crystal; symmetry; case; method; result
LaTaSbO6; P312; -; r²SCAN; density of electronic states g(E) within roughly 0.2 eV on either side of the Fermi level 0.456 states/eV per atom
tetragonal SnTlFe6; No. 123; non-spin-polarized; BEEF-vdW; density of electronic states g(E) within roughly 0.2 eV on either side of the Fermi level 2.269 states/eV per atom
hexagonal Ag2Nb; No. 191; in the unit cell of NbCu2; OFR2; "density of electronic states g(E) within roughly 0.2 eV on either side of the Fermi level 0.248 states/eV per atom; mean Fermi speed 7.209 10⁵ m/s"
Zn2N; P42/mnm; -; LDA; density of electronic states g(E) within roughly 0.2 eV on either side of the Fermi level 0.438 states/eV per atom